{"formula": "beta-Ga2O3", "sg": "C2/m", "case": "complex of a missing gallium atom and sulfur substituting for oxygen, 4 O around the Ga site (mean 1.84 Å) and 3 Ga around the O site (mean 1.91 Å), M = 0 μ_B for charge -1, 1 μ_B for charge -2, charge -1 in its metastable form", "xc": "DD-r2SCAN", "remark": "the same atoms are lower as another defect; a lower electronic state was found; one charge is never the lowest (negative U); one vibration describes it poorly; from an extrapolated curve; such barriers missed their lab check, and real ones can be far lower", "Marcus capture barrier (electron capture at charge -1) [eV]": 0.03}
{"formula": "amorphous InGaO_x (In/Ga = 1/2)", "case": "Ga atom (neighbours O at 1.88, 1.89, 1.93 and 2.16 Å; H at 1.61 Å; nearest metal In at 2.99 Å; 1.61 Å from the defect) at an O vacancy holding two H (charge 0; as two H on metals; the missing O was bonded to 3 Ga; nearest metals Ga at 1.9 Å, Ga at 2.3 Å, Ga at 2.7 Å, Ga at 3.0 Å and Ga at 3.3 Å)", "xc": "DFT-r2SCAN", "remark": "not checked against measurements; a learned potential made the glass; includes a lasting rearrangement of the glass; with the core hole its sign may differ", "initial-state Ga 1s binding-energy shift (relative to its element's mean in the defect-free film) [eV]": -0.13, "initial-state Ga 1s binding-energy shift (relative to the same atom without the defect) [eV]": -0.23}
{"formula": "amorphous GeO2", "case": "reaction Ge-O + HBr → Ge-Br + H-O of one molecule with one Ge-O bond, at one 1.76 Å bond picked as typical, with the attacked Ge bonded to 4 O, and the leaving O to 2 Ge at an angle of 116° to the bond", "xc": "r2SCAN+rVV10", "remark": "barely checked against measurements; a learned potential made the glass; probably about 0.2 eV too low, to judge by coupled cluster on molecules; the highest of 2 saddles; the attacked bond doesn't fully break", "transition-state energy (relative to the free gas and the empty glass) [eV]": 0.50, "activation barrier (from the molecule's lowest state beside the bond) [eV]": 0.56}
{"formula": "the reaction CH3CH(CH2)NCHCH* → CH3CH(CH)NCHCH* + H* on Ni/Si-terminated NiSi(010) (axes b < a < c)", "xc": "RPBE//rev-vdW-DF2", "remark": "not checked against measurements", "reaction energy (each species adsorbed separately) [eV]": 0.63}
{"formula": "gaseous Sc(NH2)(NEtMe)2⁺", "case": "doublet, rearranged, cation of: amidobis(ethylmethylamido)scandium", "xc": "ωB97X-D3(BJ)", "shortest Sc-N distance [Å]": 1.940}
{"formula": "cubic AlSb", "case": "carbon substituting for aluminum, net charge -1 per defect, number density 1 x 10^20/cm^3, scattering by free charge carriers excluded", "xc": "PBEsol (partly with r2SCAN force constants) + T-matrix and Boltzmann transport", "remark": "the same calculation in r2SCAN missed its lab check on dopants that give free carriers; the defect's scattering is probably a little low; from a small supercell, whose images affect the defect strongly", "mean phonon-defect scattering rate (0.5 THz) [ns⁻¹]": 0.11, "mean phonon-defect scattering rate (1 THz) [ns⁻¹]": 2.5, "mean phonon-defect scattering rate (1.5 THz) [ns⁻¹]": 22, "mean phonon-defect scattering rate (2 THz) [ns⁻¹]": 40, "mean phonon-defect scattering rate (3 THz) [ns⁻¹]": 8.0}
{"formula": "α-Al2O3", "case": "complex of gallium substituting for aluminum and calcium substituting for aluminum, charge -1, atom: Ga with 6 O at 1.88 to 2.12 Å, part of the defect", "xc": "DFT-r2SCAN", "Bader charge of Ga (ground state) [e]": 1.98}
{"formula": "non-crystalline Al2O3 layer over a non-crystalline InGaZn4O7 underlayer", "case": "Al atom (bonded to 4 O at 1.70 to 1.94 Å; 3.1 Å from the defect's centre; 0.3 Å into the amorphous InGaZn4O7 from the interface) at an O vacancy (charge +2; 1.0 Å into the amorphous InGaZn4O7 from the interface) in a stack", "xc": "r2SCAN ΔSCF on HSE06 geometries", "remark": "atoms' shifts narrowly missed their lab check; one small model of the interface; includes a wider rearrangement of the stack; the frozen core made Al's shifts 12% off in test molecules; includes this model's interface dipole", "core-level Al 2p binding-energy shift (relative to the mean line inside the amorphous Al2O3 without the defect) [eV]": 0.20}
{"formula": "restructured bare β-Si3N4(0001) surface", "case": "one impact of a neutral 50 eV Ar atom, polar angle 55° from the surface normal, flight line 0.82 Å from N 0.5 Å down from the top and 1.53 Å from Si 1.9 Å down from the top, slab temperature 0 K, depth = distance below the highest host atom, negative if above", "xc": "r2SCAN molecular dynamics", "remark": "one trajectory, not a mean", "kinetic energy of the slab (at 0.8 fs) [eV]": 0.00, "kinetic energy of the slab (at 5 fs) [eV]": 0.00, "kinetic energy of the slab (at 9.2 fs) [eV]": 0.00, "kinetic energy of the slab (at 13.4 fs) [eV]": 0.00, "kinetic energy of the slab (at 17.6 fs) [eV]": 0.00, "kinetic energy of the slab (at 21.7 fs) [eV]": 0.00}
{"formula": "MoO2Cl2 on fluorinated anatase-phase TiO2(001) carrying 4.7 singly bonded terminal F per nm²", "case": "molecular adsorption, coverage 0.78 nm⁻²", "xc": "ωB97M-V//r2SCAN+rVV10", "remark": "not checked against measurements; the real surface's reconstruction is left out", "adsorption energy (negative if bound) [eV]": -1.36}
{"formula": "Nb self-diffusion along the Σ5 (310)[001] symmetric tilt grain boundary in bcc Nb", "xc": "DFT-r2SCAN", "remark": "this method missed its lab check", "formation energy of the Nb vacancy [eV]": 1.52, "formation energy of the Nb self-interstitial [eV]": 0.13}
{"formula": "GaInO4Zn", "sg": "P2/m", "case": "complex of a missing gallium atom and hafnium substituting for indium, ordered cation arrangement, In site with 6 O at 2.19 Å on average, magnetization 0 μB in charge state +2, 1 μB in charge state +1, metastable geometry in both charge states +2 and +1", "xc": "DD-r2SCAN", "remark": "the same atoms are lower as another defect; the spin is unsure; may be a broken-symmetry spin state; the carrier's state changes on the way, so the curve is extrapolated; the carrier changes its orbital on the way; such barriers missed their lab check, and real ones can be far lower", "Marcus capture barrier (electron capture at charge +2) [eV]": 0.47}